r2SCAN run on ZrNbCu [P4/nmm] finished: density = 7.84 g/cc, E_compound − E_competing phases = 33 meV/atom, cohesion energy = 5.40 eV atom⁻¹, Fermi-level density of states = 0.84 per eV per atom
r2SCAN run on Mg13N6O12Ti5 [C2/m, No. 12] finished: density = 4.08 g/cc, E_compound − E_competing phases = 16 meV/atom, cohesion energy = 5.59 eV atom⁻¹, Fermi-level density of states = 0.11 per eV per atom